Interstitial Pt in cubic BAs [F-43m] was studied in DD-RSH-CAM (remark: a lower state may be missing; a further charge may be stable; this method missed its lab check), where its upper limit of the stable charge-state range equals 1 e and its lower limit of the stable charge states equals 0.00 e. Within r²SCAN with HSE06 band edges, P on N's site in Al7BN8 [Cm] (an ordered alloy, on the 2a site with 1 B + 3 Al neighbours at a mean 1.83 Å) (remark: a further charge may be stable) is found to have an upper limit of the stable charge-state range of 6 e and a lower limit of the stable charge states of 0.00 e. Within DD-RSH-CAM, interstitial P (P_i) in ordered In0.25Al0.75As [P-43m, cubic] (alloy with ordered site occupancies) (remark: a lower state may be missing; this method missed its lab check) is found to have an upper limit of the stable charge-state range of 1 e and a lower limit of the stable charge states of -1 e. Within HSE06 hybrid DFT, interstitial Pd (Pd_i) in cristobalite-like germanium(IV) selenide [I-42d, tetragonal] (remark: a lower state may be missing; a further charge may be stable; this method missed its lab check) is found to have an upper limit of the stable charge-state range of 1 e and a lower limit of the stable charge states of 0.00 e. Pb on Ga's site in free-standing monolayer GaSe was studied in dielectric-dependent range-separated hybrid r²SCAN, where its largest stable q (signed) equals 1 e and its lower limit of the stable charge-state range equals -1 e. Within DD-RSH-CAM, interstitial Li (Li_i) in normal spinel magnesium aluminium oxide (remark: a lower state may be missing; this method missed its lab check) is found to have an upper limit of the stable charge-state range of 1 e and a lower limit of the stable charge states of 0.00 e. Te-site Ge (Ge_Te) in Bi3SbTe6 [R-3m, rhombohedral] (ordered alloy, 6c site with 3 Bi nearest neighbors at an average distance of 3.07 Å) was studied in r²SCAN+rVV10 with HSE06 band edges (remark: a charge may not be stable; a further charge may be stable; this method missed its lab check), where its upper limit of the stable charge-state range equals 4 e and its lower limit of the stable charge states equals -2 e. Sr-site Pt (Pt_Sr) in Aurivillius-phase strontium bismuth tantalum oxide [Cmc21, orthorhombic] was studied in r²SCAN with HSE06 band edges (remark: a further charge may be stable), where its upper limit of the stable charge-state range equals 4 e and its lower limit of the stable charge states equals -2 e. Within HSE06 hybrid DFT, Al-site Ba (Ba_Al) in aluminium antimonide (AlSb) [F-43m, cubic] (remark: not checked against measurements) is found to have an upper limit of the stable charge-state range of 1 e and a lower limit of the stable charge states of -1 e. I on S's site in 1T-HfS2 [P-3m1] was studied in HSE06 hybrid DFT (remark: a further charge may be stable; this method missed its lab check), where its upper limit of the stable charge-state range equals 1 e and its lower limit of the stable charge states equals 0.00 e. Zn-site Y (Y_Zn) in ordered Mg0.125Zn0.875Se [F-43m, cubic] (atomically ordered alloy, substitution at the 4b Wyckoff site, 4 neighbouring Se atoms, average site–Se distance 2.47 Å) was studied in HSE06 hybrid DFT (remark: this method missed its lab check), where its upper limit of the stable charge-state range equals 1 e and its lower limit of the stable charge states equals 0.00 e. Zn-site Ta (Ta_Zn) in ordered Mg0.25Zn0.75Se [P-43m, cubic] (alloy with ordered site occupancies) was studied in HSE06 hybrid DFT, where its upper limit of the stable charge-state range equals 3 e and its lower limit of the stable charge states equals 0.00 e.